{"formula": "O-vacancy defect near the interface between HfO₂ and GaN(0001)", "case": "GaN(0001)/a-HfO₂, Ga face, interface 1, 2.5 Å into a-HfO₂, site coordinated by 3 Hf", "xc": "TASK", "remark": "one site in one model; the defect moves or rebonds away from this site; a lower structure may be missing; the same calculation in HSE06 missed its lab check", "energy of the +2/0 transition level relative to the valence-band edge of GaN [eV]": 3.07}
{"formula": "O-vacancy defect near the interface between Al₂O₃ and GaN(0001)", "case": "GaN(0001̄)/a-Al₂O₃, N face, interface 2, 3.8 Å into a-Al₂O₃, site coordinated by 4 Al", "xc": "HSE06", "remark": "one site in one model; one charge is only metastable; the glass itself may hold the carrier; not converged with the cell's size; a lower structure may be missing; this method missed its lab check", "energy of the +2/+1 transition level relative to the valence-band edge of GaN [eV]": 3.59, "(+2/+1) charge transition level below the CBM of GaN [eV]": -0.38, "E(+2/+1) − EV, with EV of amorphous Al₂O₃ [eV]": 4.63, "EC − Et (+2/+1, a-Al₂O₃) [eV]": 0.81, "energy of the +2/0 transition level relative to the valence-band edge of GaN [eV]": 3.38, "(+2/0) charge transition level below the CBM of GaN [eV]": -0.17}
{"formula": "H_i at the Si₃N₄/GaN interface for both polarities of GaN", "case": "0.0 Å into the amorphous Si3N4 from interface 2, the N face, (000-1), of GaN against Si3N4, bonded to 1 N at charge +1, bonded to 1 N at charge -1", "xc": "HISS", "remark": "one site in one model; a metastable level in HSE06; the H stays a proton, with its electrons on the stack's own atoms; the same calculation in HSE06 missed its lab check", "energy of the 0/-1 transition level relative to the valence-band edge of GaN [eV]": 1.05}
{"formula": "Ga dangling bond (backed by three N) with added H near the interface of SiO2 on the polar faces of GaN", "case": "depth 0.7 Å in the GaN, Ga-polar (0001) face against SiO₂, interface 1", "xc": "HSE06", "remark": "one site in one model; a metastable level; a lower structure may be missing; the passivant doesn't stay bonded at the defect; the defect moves or rebonds away from this site; its depth differs with its charge; this method missed its lab check", "energy of the +2/+1 transition level relative to the valence-band edge of GaN [eV]": 2.45}
{"formula": "N vacancy near the interface of pseudomorphic Al₀.₂₅Ga₀.₇₅N on GaN(0001)", "case": "GaN side of interface 2, the N-face (0001̄) of GaN facing Al₀.₂₅Ga₀.₇₅N, 6.2 Å in, 4 Ga neighbours", "xc": "TASK", "remark": "one site in one model; the same calculation in HSE06 missed its lab check", "energy of the +1/0 transition level relative to the valence-band edge of GaN [eV]": 2.69, "energy of the 0/-1 transition level relative to the valence-band edge of GaN [eV]": 2.73}
{"formula": "interstitial H near the interface of Al2SiO5 on GaN(0001)", "case": "5.1 Å into the GaN from interface 2, the N face, (000-1), of GaN against Al2SiO5, bonded to 1 Ga + 1 N at charge +1, bonded to 3 Ga at charge -1", "xc": "HISS", "remark": "one site in one model; a metastable level in HSE06; the same calculation in HSE06 missed its lab check", "energy of the 0/-1 transition level relative to the valence-band edge of GaN [eV]": 2.29}
{"formula": "N vacancy near the interface of pseudomorphic Al₀.₅Ga₀.₅N on GaN(0001)", "case": "d = 1.0 Å into Al₀.₅Ga₀.₅N from interface 1, (0001) Ga-face of GaN abutting Al₀.₅Ga₀.₅N, NN: 1 Al + 3 Ga", "xc": "r²SCAN", "remark": "one site in one model; one charge is only metastable; the same calculation in HSE06 missed its lab check", "energy of the +3/+2 transition level relative to the valence-band edge of GaN [eV]": -0.09, "energy of the +3/+1 transition level relative to the valence-band edge of GaN [eV]": -0.09, "energy of the +2/+1 transition level relative to the valence-band edge of GaN [eV]": -0.09, "energy of the +1/0 transition level relative to the valence-band edge of GaN [eV]": 2.50, "energy of the 0/-1 transition level relative to the valence-band edge of GaN [eV]": 2.75}